Simulation summary

compound  symmetry  functional  remark  excess enthalpy over a mechanical mixture of Ama2 AgHg<sub>2</sub>InSe<sub>4</sub> and Ama2 AgHg<sub>2</sub>GaSe<sub>4</sub> [meV atom⁻¹]
monoclinic ordered AgHg<sub>2</sub>In<sub>0.5</sub>Ga<sub>0.5</sub>Se<sub>4</sub>  Pm, No. 6  MS0  doubtful: it includes the strain energy of another functional's geometry  2.461